DFT results

Compound	Space group	Theory	States at the Fermi level per eV per atom of its element (La 5d)	States at the Fermi level per eV per atom of its element (La 4f)	States at the Fermi level per eV per atom of its element (Co 3d)	States at the Fermi level per eV per atom of its element (Ir 5d)	States at the Fermi level per eV per atom of its element (P 3p)
La2Co3IrP4	P-4m2, #115	DFT (r2SCAN)	0.43	0.082	0.62	0.49	0.23